DFT results

Within DFT (PBEsol), tetragonal ScZrTaO6 (P42nm, #102) ((001)-plane biaxial strain: +1.2%) is found to have a lowest zone-centre optic mode frequency (negative when imaginary) of 59.82 cm⁻¹.

triclinic CoSnCl5F (P1, #1) was studied in DFT (PBEsol), where its bulk modulus B equals 32 GPa.